DFT results

Formula & System & Method & Remark & Energy of absorption of carbon with respect to gaseous CH4 minus 2 H2 (negative when exothermic) [eV] & Energy with respect to surface-adsorbed C [eV] \\
\hline
subsurface interstitial C under the Ru/Si-terminated CsCl-type RuSi(110) surface & 1.4 × 10¹⁴ C atoms/cm², most stable position in the 2.15–4.3 Å depth range & r2SCAN+rVV10 on rescaled rev-vdW-DF2 geometries & the same calculation in rev-vdW-DF2 missed its lab check on pure metals & 3.78 & 1.24 \\